- CoSi2 (space group Fm-3m), fluorite-type structure, under a constant hydrostatic tension of 2 GPa, in tension along [111], other stresses relaxed, stress and strain counted from the hydrostatic state: r2SCAN (remark: the structure may change to another form before the highest stress; past the first instability in r2SCAN) interatomic distance for the most elongated Si–Si neighbor pair under 25% tensile strain 3.148 Å, interatomic distance for the most elongated Si–Si neighbor pair under 27.5% tensile strain 3.186 Å, interatomic distance for the most elongated Si–Si neighbor pair under 30% tensile strain 3.226 Å, interatomic distance for the most elongated Si–Si neighbor pair under 32.5% tensile strain 3.270 Å, interatomic distance for the most elongated Si–Si neighbor pair under 35% tensile strain 3.313 Å, interatomic distance for the most elongated Si–Si neighbor pair under 37.5% tensile strain 3.348 Å
- Si (silicon) (space group Fd-3m, No. 227), [100] tensile test at a constant confining pressure of 4 GPa, other stresses relaxed, stress and strain measured from the hydrostatically compressed state: r2SCAN interatomic distance for the most elongated Si–Si neighbor pair under 27.5% tensile strain 2.465 Å, interatomic distance for the most elongated Si–Si neighbor pair under 30% tensile strain 2.460 Å